formula; space group; system; functional; remark; result
hexagonal Ru; P6₃/mmc; hop of a single Pd impurity into an adjacent Ru vacancy, migration path of 2.64 Å, initial-to-final site vector (0.33, 0.67, 0.5) in crystal coordinates; RPBE; not checked against measurements; saddle-point energy relative to the initial state 1.76 eV
hexagonal Al₃Ir; P6₃/mmc; migration of a lattice Al atom into a neighboring V_Al site, Al initial site 2b, final site 4f, hop length 2.8 Å, Δr = (0.67, 0.33, -0.17) in direct coordinates; DFT-PBEsol; "not checked against measurements; the lattice has imaginary phonons in one or more functionals; the jump passes through an intermediate minimum"; "saddle-point energy relative to the initial state 0.87 eV; backward hop barrier 0.01 eV"
Mo3Si; Pm-3n; jump of one host Mo atom into a neighboring Mo vacancy, 2.44 Å jump with fractional vector 0, 0, 0.5; DFT-PBEsol; not checked against measurements; saddle-point energy relative to the initial state 1.37 eV
Al; Fm-3m; jump of one solute Zr atom into a neighboring Al vacancy, 2.83 Å jump with fractional vector 0, 0.5, 0.5; RPBE; not checked against measurements; saddle-point energy relative to the initial state 0.93 eV
Al2La; Fd-3m; jump of one host La atom into a neighboring La vacancy, 3.52 Å jump with fractional vector 0.25, 0.25, 0.25; DFT-PBEsol; not checked against measurements; saddle-point energy relative to the initial state 0.70 eV
cubic Au; Fm-3m; hop of a single Rh impurity into an adjacent Au vacancy, migration path of 2.92 Å, initial-to-final site vector (0, 0.5, 0.5) in crystal coordinates; DFT-r2SCAN; "not checked against measurements; may depend on the cell's size"; saddle-point energy relative to the initial state 1.16 eV
orthorhombic TiSi₂; Fddd; migration of a lattice Si atom into a neighboring V_Si site, d = 2.67 Å, Δr = (0, 0.32, 0) in fractional coordinates, a < b < c setting; DFT-r2SCAN; not checked against measurements; saddle-point energy relative to the initial state 0.27 eV
cubic Nb; Im-3m; hop of a single Co impurity into an adjacent Nb vacancy, migration path of 2.86 Å, initial-to-final site vector (0.5, 0.5, 0.5) in crystal coordinates; DFT-PBEsol; not checked against measurements; saddle-point energy relative to the initial state 1.19 eV
tetragonal Zr₂Si; I4/mcm; migration of a lattice Zr atom into a neighboring V_Zr site, migration path of 3.53 Å, initial-to-final site vector (0.18, -0.5, 0) in crystal coordinates; RPBE; "not checked against measurements; not relaxed in its magnetic state"; saddle-point energy relative to the initial state 2.82 eV
tetragonal Al₃Ta; I4/mmm; migration of a lattice Ta atom into a neighboring V_Ta site, 3.84 Å hop along (0, -1, 0) in fractional coordinates, D0_22 phase; DFT-PBEsol; "not checked against measurements; another atom leaves its site on the way"; saddle-point energy relative to the initial state 7.56 eV
tetragonal TiAl; P4/mmm; migration of a lattice Ti atom into a neighboring V_Ti site, migration path of 2.81 Å, initial-to-final site vector (1, 0, 0) in crystal coordinates; DFT-r2SCAN; "not checked against measurements; not relaxed in its magnetic state"; saddle-point energy relative to the initial state 1.37 eV
cubic AuAl₂; Fm-3m; migration of a lattice Au atom into a neighboring V_Au site, migration path of 4.25 Å, initial-to-final site vector (0, 0.5, 0.5) in crystal coordinates; RPBE; not checked against measurements; saddle-point energy relative to the initial state 2.54 eV
cubic ScAl; Pm-3m; migration of a lattice Al atom into a neighboring V_Al site, migration path of 3.37 Å, initial-to-final site vector (1, 0, 0) in crystal coordinates; RPBE; "not checked against measurements; may depend on the cell's size; the crystal distorts easily, so it may depend on the cell"; saddle-point energy relative to the initial state 2.38 eV
cubic Rh; Fm-3m; hop of a single Pd impurity into an adjacent Rh vacancy, migration path of 2.69 Å, initial-to-final site vector (0, 0.5, 0.5) in crystal coordinates; DFT-r2SCAN; not checked against measurements; saddle-point energy relative to the initial state 1.34 eV
tetragonal CuAl₂; I4/mcm; migration of a lattice Cu atom into a neighboring V_Cu site, migration path of 2.4 Å, initial-to-final site vector (0, 0, -0.5) in crystal coordinates; RPBE; not checked against measurements; saddle-point energy relative to the initial state 0.68 eV
tetragonal Al₃Zr; I4/mmm; migration of a lattice Al atom into a neighboring V_Al site, Strukturbericht D0_23, migration path starting at Al on 4d and ending at Al on 4e, path vector -0.5a + 0b + 0.12c, length 2.93 Å; DFT-PBEsol; not checked against measurements; "saddle-point energy relative to the initial state 1.07 eV; backward hop barrier 0.60 eV"
monoclinic Al₈Mo₃; C2/m; migration of a lattice Mo atom into a neighboring V_Mo site, 3.68 Å hop from Mo 2a to Mo 4i, jump vector (0.09, 0, -0.34) in fractional coordinates, β = 101°; RPBE; "not checked against measurements; another atom leaves its site on the way"; "saddle-point energy relative to the initial state 6.85 eV; backward hop barrier 7.15 eV"
cubic Cu; Fm-3m; hop of a single Co impurity into an adjacent Cu vacancy, migration path of 2.53 Å, initial-to-final site vector (0, 0.5, 0.5) in crystal coordinates; DFT-r2SCAN; "not checked against measurements; the saddle point is unconfirmed"; saddle-point energy relative to the initial state 0.75 eV
tetragonal LaSi₂; I4₁/amd; migration of a lattice Si atom into a neighboring V_Si site, migration path of 2.34 Å, initial-to-final site vector (0, 0, -0.17) in crystal coordinates; DFT-r2SCAN; not checked against measurements; saddle-point energy relative to the initial state 0.64 eV
AuAl; P21/m; jump of one host Al atom into a neighboring Al vacancy, 2.99 Å jump with fractional vector 0.16, -0.5, 0.36, from the 2e Al site whose nearest neighbor is Au at 2.61 Å to an equivalent one, cell with β = 92°; DFT-PBEsol; not checked against measurements; saddle-point energy relative to the initial state 0.65 eV
tetragonal Mo₅Si₃; I4/mcm; migration of a lattice Mo atom into a neighboring V_Mo site, 2.72 Å hop between equivalent Mo 16k sites, jump vector (0.2, -0.2, 0) in fractional coordinates; RPBE; not checked against measurements; saddle-point energy relative to the initial state 2.16 eV
LuSi; Cmcm; jump of one host Si atom into a neighboring Si vacancy, 4.13 Å jump with fractional vector -1, 0, 0; DFT-r2SCAN; not checked against measurements; saddle-point energy relative to the initial state 4.27 eV
cubic Ta; Im-3m; hop of a single Zr impurity into an adjacent Ta vacancy, migration path of 2.86 Å, initial-to-final site vector (0.5, 0.5, 0.5) in crystal coordinates; DFT-r2SCAN; not checked against measurements; saddle-point energy relative to the initial state 0.46 eV
orthorhombic Ru₂Si; Pnma; migration of a lattice Ru atom into a neighboring V_Ru site, 2.76 Å hop, Δr = (-0.18, -0.5, -0.22) in fractional coordinates, Ru 4c site (NN Si, 2.45 Å) → Ru 4c site (NN Si, 2.44 Å); RPBE; not checked against measurements; "saddle-point energy relative to the initial state 1.64 eV; backward hop barrier 1.46 eV"
CaSi; Cmcm; jump of one host Si atom into a neighboring Si vacancy, 2.44 Å jump with fractional vector 0, -0.14, -0.5; DFT-PBEsol; not checked against measurements; saddle-point energy relative to the initial state 0.53 eV
NiSi; Pnma; jump of one host Si atom into a neighboring Si vacancy, 2.64 Å jump with fractional vector -0.36, -0.5, -0.17; RPBE; not checked against measurements; saddle-point energy relative to the initial state 0.90 eV
cubic W; Im-3m; hop of a single Al impurity into an adjacent W vacancy, migration path of 2.74 Å, initial-to-final site vector (0.5, 0.5, 0.5) in crystal coordinates; DFT-PBEsol; not checked against measurements; saddle-point energy relative to the initial state 0.59 eV
orthorhombic Cu₃Al; Pmmn; migration of a lattice Al atom into a neighboring V_Al site, migration vector (-0.5, -0.5, -0.33) in lattice coordinates, length 3.63 Å, a < b setting; DFT-PBEsol; not checked against measurements; saddle-point energy relative to the initial state 3.12 eV
cubic OsAl; Pm-3m; migration of a lattice Al atom into a neighboring V_Al site, migration path of 3 Å, initial-to-final site vector (1, 0, 0) in crystal coordinates; RPBE; not checked against measurements; saddle-point energy relative to the initial state 2.26 eV
cubic Ir; Fm-3m; migration of a lattice Ir atom into a neighboring V_Ir site, migration path of 2.72 Å, initial-to-final site vector (0, 0.5, 0.5) in crystal coordinates; RPBE; not checked against measurements; saddle-point energy relative to the initial state 2.48 eV
tetragonal Al₃V; I4/mmm; migration of a lattice Al atom into a neighboring V_Al site, Al(2b) → Al(4d) jump, d = 2.78 Å, fractional displacement (-0.5, 0, -0.25), D0_22 structure; DFT-PBEsol; not checked against measurements; "saddle-point energy relative to the initial state 0.91 eV; backward hop barrier 1.11 eV"
cubic Al₂Y; Fd-3m; migration of a lattice Y atom into a neighboring V_Y site, migration path of 3.4 Å, initial-to-final site vector (-0.25, 0.25, 0.25) in crystal coordinates; DFT-PBEsol; not checked against measurements; saddle-point energy relative to the initial state 0.68 eV